DFT results

RhPdZnAl (space group P4mm); DFT (r2SCAN); ε2^inter(0.5 eV) 37; ε2^inter(0.75 eV) 29; ε2^inter(1 eV) 24; ε2^inter(1.25 eV) 17; ε2^inter(1.5 eV) 17; ε2^inter(2 eV) 13
MgNbFe4 (space group F-43m); DFT (r2SCAN); ε2^inter(3 eV) 19; ε2^inter(5 eV) 8.9
LaMgInBi3 (space group P21/m); r²SCAN+rVV10; ε2^inter(0.5 eV) 29; ε2^inter(0.75 eV) 16; ε2^inter(1 eV) 13; ε2^inter(1.25 eV) 14; ε2^inter(1.5 eV) 18; ε2^inter(2 eV) 23
LaIr4Ga (space group P6/mmm); DFT (r2SCAN); ε2^inter(0.5 eV) 88; ε2^inter(0.75 eV) 70; ε2^inter(1 eV) 41; ε2^inter(1.25 eV) 40; ε2^inter(1.5 eV) 34; ε2^inter(2 eV) 24